Calculated properties

Compound  Symmetry  Case  Method  Result
tetragonal Hf₃Pd₅(110)  P4/mmm, No. 123  9.6 Å film  r2SCAN  average nearest-neighbour interatomic distance 2.704 Å; film thickness t from the outermost nuclear positions 7.229 Å; minimum interatomic distance 2.669 Å
In5NAs3Sb  R3m  -  r2SCAN+SOC  density of states N(E) averaged over approximately EF ± 0.4 eV 0.078 states/eV per atom
TaSn2S4Se2  -  sheet  HSE06  work function Φ 5.5 eV
tetragonal RuPt₈  I4/mmm, No. 139  -  PET-OMAD-S (machine-learned potential)  ΔEf 0.0 eV per atom
fergusonite gadolinium tantalate(010)  C2/c, No. 15  11.0 Å film  HSE12  magnetization M 1.2 μB per atom
tetragonal Hf₂TaAu(110)  P4/mmm, No. 123  7.1 Å film  HSE06  density of states N(E) averaged over approximately EF ± 0.2 eV 0.650 states/eV per atom
rhombohedral Ta₂W₃Mo₂(0001)  R3̄m, No. 166  12.9 Å film  LDA  work function Φ 3.9 eV
tetragonal BaRu₂BP  I4mm, No. 107  -  PBEsol  a-axis lattice constant 4.012 Å; cell parameter along the c axis 11.33 Å; calculated density 6.945 g/cm³; average nearest-neighbour interatomic distance 2.401 Å; minimum interatomic distance 2.113 Å